DFT results

DFT (r2SCAN) gives a Ca₂YAg(110) slab (P4mm) (film thickness 10.3 Å) a surface formation energy of 0.67 J/m². DFT (LDA) predicts that a TaMnPt₂(100) slab (I4/mmm) (film thickness 3.9 Å) has a spin polarisation of the electronic states near the Fermi level of -18.51 % and a largest local magnetic moment (spin contribution) of 3.726 μ_B. WC predicts that a PtFeO₂(112̄0) slab (R3̄m) (film thickness 6.9 Å) (remark: doubtful: it includes the strain energy of another functional's geometry) has a surface formation energy of 1.28 J/m². DFT (r2SCAN) gives a Pt₃Ga(101) slab (I4/mcm) (film thickness 11.2 Å) a mean density of states in a window of roughly ±0.2 eV centred on E_F of 0.596 states/eV per atom.